Simulation summary

## C15 TiCr2, Nb on the Ti site (Nb_Ti), 1-in-8 replacement
r²SCAN-L results
N(E) within ~0.4 eV of EF: 0.666 states/eV per atom

## EuZn2Sb2 (space group P-3m1, trigonal), In on the Zn site (In_Zn), at a (0001) biaxial strain of -2% (ordered structure's axes), site fraction 1/12
GGA-PBEsol results
remark: doubtful
N(E) within ~0.4 eV of EF: 0.942 states/eV per atom

## Ta2Ru5Al3 (space group P-1), neutral Al-on-Ta antisite, 30-atom cell
GGA-PBEsol results
N(E) within ~0.4 eV of EF: 0.461 states/eV per atom

## Sc2TiInO (space group P4/mmm, tetragonal), Sn on the Ti site (Sn_Ti), 1-in-6 replacement
HSE results
remark: doubtful: the cell isn't fully relaxed
N(E) within ~0.4 eV of EF: 0.421 states/eV per atom
spin polarization near the Fermi level: 17.50 %
net magnetic moment of the simulation cell (spin only): 10.66 Bohr magnetons
largest local magnetic moment (spin contribution): 1.456 Bohr magnetons

## Y2ZnSb4 (space group P-4m2, tetragonal), neutral Zn antisite on the Sb site (Zn_Sb) (site 2 of 3), simulation box of 28 atoms
GGA-PBEsol results
N(E) within ~0.4 eV of EF: 0.321 states/eV per atom

## Ir4Ru (space group I4/m, tetragonal)
r²SCAN results
N(E) within ~0.4 eV of EF: 0.882 states/eV per atom

## SrAgIn (space group P31m, trigonal), Li on the Ag site (Li_Ag) (next to 3 In and 6 Sr), 1-in-9 replacement
HSE12s results
N(E) within ~0.4 eV of EF: 0.521 states/eV per atom

## HfZr3SeTe7 (space group Pm)
N12 results
N(E) within ~0.4 eV of EF: 0.300 states/eV per atom

## SnPtS2Te2 (space group P3m1)
DFT-LDA results
N(E) within ~0.4 eV of EF: 0.305 states/eV per atom

## Rb2WClI2Br3 (space group Fmm2)
GGA-PBEsol results
N(E) within ~0.4 eV of EF: 0.777 states/eV per atom
maximum zone-centre vibrational frequency of the computational cell: 304.7 cm⁻¹

## Zr4IrPt7Ag4 (space group Immm, orthorhombic), mid pair
r²SCAN+SOC results
N(E) within ~0.4 eV of EF: 0.367 states/eV per atom

## BaAu11Zn (space group P-1, triclinic)
AM05 results
N(E) within ~0.4 eV of EF: 0.278 states/eV per atom

## MnFe2Ge3 (space group Cmmm), In substituting for Ge (site 2 of 2), 1 in 18
r²SCAN+rVV10 results
N(E) within ~0.4 eV of EF: 0.519 states/eV per atom
spin polarization near the Fermi level: 11.61 %
net magnetic moment of the simulation cell (spin only): 38.59 Bohr magnetons
largest local magnetic moment (spin contribution): 2.768 Bohr magnetons

## Pb2TiNbO6 (space group P4/mmm, tetragonal)
r²SCAN results
N(E) within ~0.4 eV of EF: 0.266 states/eV per atom

## ScHfSb (space group P4/nmm), Sn substituting for Sb, 1 in 8
N12 results
N(E) within ~0.4 eV of EF: 0.798 states/eV per atom

## Sc3SiC (space group Pm-3m), In substituting for Si, 25% In
HSE12 results
N(E) within ~0.4 eV of EF: 0.276 states/eV per atom

## Ir8Ni3 (space group C2/m, monoclinic)
r²SCAN results
N(E) within ~0.4 eV of EF: 1.151 states/eV per atom

## Sr2SnBiO6 (space group Fm-3m, cubic)
r²SCAN results
N(E) within ~0.4 eV of EF: 0.105 states/eV per atom

## LaI2 (space group Cm, monoclinic)
HSE06+D3(BJ) results
N(E) within ~0.4 eV of EF: 0.774 states/eV per atom

## Sr2PtZn3Ga4 (space group C222, orthorhombic), Al on the Zn site (Al_Zn) (5-fold site), 1-in-9 replacement
BEEF-vdW results
N(E) within ~0.4 eV of EF: 0.431 states/eV per atom

## RuS, neutral S vacancy in a sheet, 36-atom cell
HISS results
N(E) within ~0.4 eV of EF: 0.215 states/eV per atom

## Y2Au2Pb (space group P4_2/mnm, tetragonal), Sb on the Pb site (Sb_Pb), 1-in-8 replacement
HSE results
N(E) within ~0.4 eV of EF: 0.357 states/eV per atom

## YRu2Zn2C (space group P4/mmm, tetragonal), N on the C site (N_C), 1-in-4 replacement
r²SCAN results
N(E) within ~0.4 eV of EF: 0.404 states/eV per atom

## Sr3Bi2O (space group Cmcm, orthorhombic)
GGA-PBEsol results
N(E) within ~0.4 eV of EF: 0.195 states/eV per atom
polycrystalline shear modulus in the Voigt-Reuss-Hill approximation: 20.47 GPa
VRH-averaged elastic modulus E: 51.89 GPa
Poisson's ratio from the Hill-averaged bulk and shear moduli: 0.268
longitudinal sound speed in the polycrystalline material: 3.170 km/s
polycrystalline transverse sound velocity: 1.785 km/s

## MgZrAuAg (space group F-43m), Nb substituting for Zr, 1 in 8
HSE results
N(E) within ~0.4 eV of EF: 0.361 states/eV per atom

## FePt2Ni (space group P4/mmm), Al substituting for Ni, 1 in 8
r²SCAN results
N(E) within ~0.4 eV of EF: 0.652 states/eV per atom
spin polarization near the Fermi level: -61.05 %
net magnetic moment of the simulation cell (spin only): 39.56 Bohr magnetons
largest local magnetic moment (spin contribution): 3.500 Bohr magnetons

## B33 HfPt (space group Cmcm, orthorhombic), neutral Pt vacancy (V_Pt), simulation box of 24 atoms
optB88-vdW results
N(E) within ~0.4 eV of EF: 0.591 states/eV per atom

## Au13Ag3 (space group Amm2), Li substituting for Ag (next to 2 Ag and 10 Au), 1 in 6
HSE results
remark: doubtful
N(E) within ~0.4 eV of EF: 0.226 states/eV per atom

## Sr2Au3Ga4Bi (space group P-4m2, tetragonal), neutral Au vacancy (V_Au) (8-fold site), simulation box of 30 atoms
v2-sregTM results
N(E) within ~0.4 eV of EF: 0.365 states/eV per atom

## Ca2TiPd3Sb4 (space group C222, orthorhombic)
GGA-PBEsol results
N(E) within ~0.4 eV of EF: 0.486 states/eV per atom
spin polarization near the Fermi level: 6.54 %
largest local magnetic moment (spin contribution): 0.205 Bohr magnetons

## Co2AlSi2 (space group P-3m1)
AM05 results
N(E) within ~0.4 eV of EF: 0.330 states/eV per atom

## Rh3Zn (space group I4/mmm, tetragonal), neutral Zn antisite on the Rh site (Zn_Rh) (site 1 of 2), simulation box of 32 atoms
HSE12s results
N(E) within ~0.4 eV of EF: 0.584 states/eV per atom